We ran rev-vdW-DF2 on CN* on CH-precovered Ru(0001), 7.9 CH nm⁻² (lateral cell area: 1.02 nm²) (remark: this method missed its lab check on clean surfaces; the layer has a lower arrangement that the search missed) and found that its formation energy relative to CH4(g), NH3(g) and H2(g) is 1.93 eV and its coverage-induced change in adsorption energy from the clean surface (positive if weaker) is 0.24 eV.

We ran rev-vdW-DF2 on BF/Mo(110) (remark: this method missed its lab check) and found that its formation energy relative to BH3(g), HF(g) and H2(g) is -2.63 eV.

We ran HSE06 hybrid DFT on a defect of charge +2 consisting of holes self-trapped as a peroxide in a loosely packed amorphous InGaZnO4 network of density 4.75 g/cm³ (on atoms within a few Å of an O site at the VBM, initially bonded to Zn (1.85 Å), Zn (1.91 Å) and In (2.08 Å), EF at the CBM, relative to the defect-free film) (remark: a learned potential made the glass; not checked against measurements, and a related check on crystals missed; one site in one model; includes a lasting rearrangement of the glass) and found that its defect formation energy, q = +2 is 4.12 eV.

When the SiClN(CH3)2 adsorbate on the Si termination of TiSi(210) (axis convention b < c < a) is calculated with RPBE//rev-vdW-DF2 (remark: the same calculation in rev-vdW-DF2 missed its lab check), the formation energy relative to CH4(g), NH3(g), SiH4(g), HCl(g) and H2(g) is 1.00 eV.

When flake-C10 adsorbed on Ir(111) (flake-C10: two fused rings of six bare carbon atoms) is calculated with rev-vdW-DF2 (remark: this method missed its lab check), the formation energy with CH4(g) and H2(g) as reference states is 17.59 eV.

We ran rev-vdW-DF2 on Cu(cyclo[CCH2CH2CHCHCH2CH2CH]) adsorbed on Al-terminated θ-CuAl2(001) (remark: this method missed its lab check; the surface itself rearranges) and found that its formation energy referenced to solid Cu and gas-phase CH4 and H2 is 7.57 eV.

We ran rev-vdW-DF2 on adsorbed cyclo[CCCH2CHCHCHCHCH] on the Si-terminated IrSi(011) surface (axes b < a < c) (remark: this method missed its lab check) and found that its formation energy with CH4(g) and H2(g) as reference states is 8.80 eV.

When the cyclo-CCCHCHCH adsorption structure on CoSi(100) with Co/Si surface termination is calculated with r2SCAN+rVV10//rev-vdW-DF2 (remark: the same calculation in rev-vdW-DF2 missed its lab check; the slab's lower magnetic state isn't used), the formation energy with CH4(g) and H2(g) as reference states is 6.79 eV.

We ran optB88-vdW//rev-vdW-DF2 on adsorbed SiHI on Ni–Si-terminated NiSi(010) (lattice constants ordered b < a < c) (remark: the same calculation in rev-vdW-DF2 missed its lab check) and found that its formation energy relative to SiH4(g), HI(g) and H2(g) is -2.03 eV.

We ran r2SCAN+rVV10//rev-vdW-DF2 on CH3NCCH on Al/Co-terminated CoAl(110) (remark: the same calculation in rev-vdW-DF2 missed its lab check; the slab's lower magnetic state isn't used) and found that its formation energy relative to CH4(g), NH3(g) and H2(g) is 3.59 eV.

When CH3CH(CH2)CH3/RuAl(100) (Al-terminated) is calculated with optB88-vdW//rev-vdW-DF2 (remark: the same calculation in rev-vdW-DF2 missed its lab check), the formation energy with CH4(g) and H2(g) as reference states is 1.73 eV.

When the acetylacetonate species AlH(acac) adsorbed on the (0001) face of cobalt (acac: acetylacetonate) is calculated with RPBE//rev-vdW-DF2 (remark: the same calculation in rev-vdW-DF2 missed its lab check), the formation energy relative to Al(s), CH4(g), H2O(g) and H2(g) is 3.95 eV.

When c-CH(O)CH2CH2CHCHCH/Rh(111) is calculated with optB88-vdW//rev-vdW-DF2 (remark: the same calculation in rev-vdW-DF2 missed its lab check), the formation energy relative to H2O(g), CH4(g) and H2(g) is 4.81 eV.

When the O-site F dopant in amorphous InGaZnO (In/Ga/Zn = 1/4/1) (O position with first-shell Ga at 1.83, 1.92, 2.15 Å in the undefected host, EF at the CB minimum, (1/2)F2 and (1/2)O2 as energy references) is calculated with r2SCAN meta-GGA (remark: a learned potential made the glass; not checked against measurements; one site in one model; in a larger cell the conduction band may take its electrons), the defect formation energy, q = -1 is 0.71 eV.

We ran r2SCAN meta-GGA on a germanium vacancy (V_Ge) near the interface of SiO2 with (001)-oriented Si0.75Ge0.25 biaxially strained to match silicon (7.7 Å into the Si0.75Ge0.25 from interface 1, at a site bonded to 1 Ge + 3 Si, Fermi level at the VBM of Si0.75Ge0.25, against Ge) (remark: one site in one model; not checked against measurements) and found that its formation energy (q = +1) is 3.80 eV and its formation energy (q = 0) is 3.65 eV.

When c-C(O)CCHCHCHCHCHCH/Cu(111) is calculated with RPBE//rev-vdW-DF2 (remark: the same calculation in rev-vdW-DF2 missed its lab check), the formation energy relative to H2O(g), CH4(g) and H2(g) is 13.73 eV.